Simulation summary

## triclinic Li$_{2}$FeAs$_{2}$O$_{7}$ (P$\bar{1}$)
DFT (r2SCAN) results
total magnetic moment per atom: 0.33 μ_B/atom

## cubic ScTaTi$_{4}$ (F$\bar{4}$3m), on the lattice of ScTaV4
DFT (PBEsol) results
total magnetic moment per atom: 0.50 μ_B/atom

## MnZnCl2Br2 (C2/m)
DFT (LDA) results
total magnetic moment per atom: 0.83 μ_B/atom

## triclinic Na$_{2}$H$_{4}$NiSe$_{2}$O$_{10}$ (P$\bar{1}$), +2% biaxial strain in the (100) plane
DFT (PBEsol) results
total magnetic moment per atom: 0.11 μ_B/atom

## Y2MnCoO6 (P-6m2), +2% biaxial strain in the (11-20) plane
DFT (r2SCAN) results
remark: not the ground state
total magnetic moment per atom: 0.77 μ_B/atom

## MnFe2Pt3Ni6 (Pmm2), +3.6% biaxial strain in the (100) plane, other dimensions held
AM05 results
total magnetic moment per atom: 1.20 μ_B/atom

## orthorhombic nickel oxide (Cmce), on the lattice of SnO
r2SCAN+rVV10 results
total magnetic moment per atom: 1.00 μ_B/atom

## MnP-type manganese arsenide
DFT (PBE) results
remark: not the ground state
total magnetic moment per atom: 0.00 μ_B/atom
expt.: MnAs (NiAs type, P63/mmc): saturation moment per atom = 1.7 μB (extrapolated to 0 K, magnetization)

## La4TiCr2O12 (R-3)
PBE+U results
total magnetic moment per atom: 0.00 μ_B/atom

## orthorhombic Ba4CoTaO8 (Cmmm, No. 65)
DFT (r2SCAN) results
total magnetic moment per atom: 0.00 μ_B/atom

## monoclinic SbFeO$_{2}$F$_{2}$ (C2/c), -1% biaxial strain in the (100) plane
DFT (LDA) results
total magnetic moment per atom: 0.00 μ_B/atom

## TiNiCoAl (P4mm)
DFT (PBE) results
total magnetic moment per atom: 0.21 μ_B/atom